[HSE06 hybrid DFT] orthorhombic Al3InPAs3 in Pmm2, No. 25: cell parameter a = 4.046 angstrom, cell parameter along the b axis = 4.046 angstrom, cell length c = 11.47 angstrom, ρ_calc = 3.993 g/cm3, average nearest-neighbor distance = 2.456 angstrom, shortest center-to-vertex distance in the In coordination polyhedron = 2.599 angstrom
[DFT (PBEsol)] tetragonal PtCo5Mn2 in P4mm, No. 99, biaxial ε∥ = +1%, (110) plane: cell parameter a = 2.730 angstrom, cell length c = 12.63 angstrom, ρ_calc = 10.58 g/cm3, average nearest-neighbor distance = 2.438 angstrom, shortest center-to-vertex distance in the Mn coordination polyhedron = 2.423 angstrom, maximum distance from Mn to its first-shell neighbors = 3.032 angstrom
[r2SCAN meta-GGA] tetragonal Al6CuPt in P4/mmm, No. 123, pressurized to 3 GPa: cell parameter a = 3.920 angstrom, cell length c = 7.581 angstrom, ρ_calc = 5.994 g/cm3, average nearest-neighbor distance = 2.656 angstrom, shortest center-to-vertex distance in the Al coordination polyhedron = 2.617 angstrom, maximum distance from Al to its first-shell neighbors = 2.840 angstrom
[r2SCAN meta-GGA] monoclinic InCuSeS in Cc, No. 9, P1 ordered phase, 67% dissimilar pairs: cell parameter a = 8.010 angstrom, cell parameter along the b axis = 8.006 angstrom, cell length c = 6.962 angstrom, ρ_calc = 5.264 g/cm3, average nearest-neighbor distance = 2.381 angstrom
[r2SCAN meta-GGA] orthorhombic Sn3Pt2IrRu3Ti3 in Imm2, No. 44, +1.5% uniaxial strain parallel to [100]: cell parameter a = 4.216 angstrom, cell parameter along the b axis = 12.35 angstrom, cell length c = 7.308 angstrom, ρ_calc = 12.09 g/cm3, average nearest-neighbor distance = 2.732 angstrom, shortest center-to-vertex distance in the Ti coordination polyhedron = 2.712 angstrom
[r2SCAN meta-GGA] monoclinic Sn2Ni3Cu2 in C2/m, No. 12, biaxial ε∥ = -1.5%, (001) plane: cell parameter a = 11.21 angstrom, cell parameter along the b axis = 3.966 angstrom, cell length c = 4.967 angstrom, ρ_calc = 8.291 g/cm3, average nearest-neighbor distance = 2.448 angstrom, shortest center-to-vertex distance in the Sn coordination polyhedron = 2.493 angstrom
[r2SCAN meta-GGA] Ga3Al2As5 in I-4m2: cell parameter a = 4.014 angstrom, cell length c = 28.30 angstrom, ρ_calc = 4.645 g/cm3, average nearest-neighbor distance = 2.454 angstrom, shortest center-to-vertex distance in the Al coordination polyhedron = 2.454 angstrom, maximum distance from Al to its first-shell neighbors = 2.457 angstrom
[r2SCAN meta-GGA] monoclinic NiTa2As in P21/m, No. 11: cell parameter a = 5.121 angstrom, cell parameter along the b axis = 3.581 angstrom, cell length c = 7.052 angstrom, ρ_calc = 13.54 g/cm3, average nearest-neighbor distance = 2.435 angstrom, cell angle beta (conventional cell) = 109.9 degrees
[r2SCAN meta-GGA] AlB2-type VB2 in P6/mmm, No. 191: cell parameter a = 2.987 angstrom, cell length c = 3.018 angstrom, ρ_calc = 5.167 g/cm3, average nearest-neighbor distance = 1.914 angstrom, shortest center-to-vertex distance in the B coordination polyhedron = 1.725 angstrom, maximum distance from B to its first-shell neighbors = 1.725 angstrom; vs experimental value: a = 3, c = 3.05 Å (AlB2 type, approximate), density = 5.05 g/cm³
[r2SCAN meta-GGA] monoclinic SnGe5Se12 in C2, No. 5, +1% uniaxial strain parallel to [100]: cell parameter a = 12.57 angstrom, cell parameter along the b axis = 7.341 angstrom, cell length c = 13.64 angstrom, ρ_calc = 4.242 g/cm3, average nearest-neighbor distance = 2.379 angstrom, shortest center-to-vertex distance in the Sn coordination polyhedron = 2.551 angstrom
[DFT (PBEsol)] hexagonal Co2BaGe in P63/mmc, No. 194, pressurized to 3 GPa: cell parameter a = 4.074 angstrom, cell length c = 10.75 angstrom, ρ_calc = 7.047 g/cm3, average nearest-neighbor distance = 2.497 angstrom, shortest center-to-vertex distance in the Co coordination polyhedron = 2.362 angstrom, maximum distance from Co to its first-shell neighbors = 2.391 angstrom
[r2SCAN meta-GGA] tetragonal Ni5Au3 in I-4m2, No. 119, ferromagnetic: cell parameter a = 3.708 angstrom, cell length c = 15.35 angstrom, ρ_calc = 13.92 g/cm3, average nearest-neighbor distance = 2.585 angstrom